First-principles data

With DFT (r2SCAN), we obtain for the (001) RhSiTe surface (Pbca) (remark: on (001), next to Rh) a barrier to splitting adsorbed H2 in r2SCAN of 0.18 eV, a transition-state energy for splitting H2 in r2SCAN of -0.04 eV and an energy of H2's fragments side by side in r2SCAN of -0.07 eV.
With DFT (r2SCAN), we obtain for the (100) CaMoO4 surface (I41/amd) a surface energy of 0.40 J/m².
Calculations on the (010) Ca2Ta(PO4)3 surface (Fddd) with DFT (r2SCAN) yield an ionization potential of 7.17 eV.
With r2SCAN+rVV10, we obtain for the (0001) ThNF surface (R-3m) an ionization potential of 4.21 eV.
With r2SCANh, we obtain for ordered Mg0.25Hg0.75Se (P-43m) a volume of 28.5 Å³ per atom.
Calculations on D019 WIr3 (P63/mmc) with DFT (r2SCAN) yield a mean energy of a set of vacancies of 2.01 eV.
Calculations on Cr2Si9C9P4 (P3m1) with hybrid DFT (HSE06) yield a calculated band gap of 1.11 eV.
With DFT (r2SCAN), we obtain for the (100) Zr2Sn surface (Pnma) a surface energy of 1.68 J/m².